Crystal & Space group & System & Functional & Computed smallest direct gap [eV] \\
\hline
ordered In0.5Ga0.5P0.75As0.25 (11-20) & R3m & 8.2 Å thick layer & HSE & 2.027 \\